DFT results

According to MS-B86bl, Cs2 Si1 Zn1 (space group Cmcm, #63) has a hole conductivity effective mass (directional harmonic mean) of 0.845 mₑ.